First-principles data

| crystal | theory | calculated band gap [eV] |
|---|---|---|
| scheelite-type SrZnF₄ | HSE06 | 7.6 |